First-principles data

According to ωB97M-V/SMD//B3LYP-D4 with 12 explicit outer waters, [WOF$_4$(OH)]²⁻(aq) (octahedral, doublet) has a total intrinsic atomic orbital charge on the outer waters of -0.45 e. According to ωB97M-V/SMD//B3LYP-D4 with 12 explicit outer waters, aqueous [Zr(C2H4NO2)(OH)2(H2O)3]⁺ (pentagonal bipyramidal, singlet, ligand bound by 1 amine N and 1 carboxyl O; ligand, in any protonation state: glycinate) has a total intrinsic atomic orbital charge on the outer waters of 0.21 e. According to ωB97M-V/SMD//B3LYP-D4 with 12 explicit outer waters, [LaF$_4$(OH)(H$_2$O)$_2$]²⁻(aq) (capped trigonal prismatic, singlet) has a total intrinsic atomic orbital charge on the outer waters of -0.64 e. According to ωB97M-V/SMD//B3LYP-D4 with 12 explicit outer waters, the uncharged aqueous species [VO(C$_4$H$_4$O$_6$)(H$_2$O)$_3$] (octahedral, doublet, ligand bound by 1 alcohol O and 1 carboxyl O, protonated at alcohol O and carboxyl O; ligand, in any protonation state: L-tartrate) has a total intrinsic atomic orbital charge on the outer waters of 0.19 e.